First-principles data

DFT (r2SCAN) predicts that intermetallic MnRuPd2 [Pmmm] (remark: not the ground state; doubtful) has a calculated bandgap energy of 0.0 eV.
hybrid DFT (HSE06) gives the lead nickel tungsten oxide Pb2NiWO6 [Fm-3m] a calculated bandgap energy of 3.6 eV.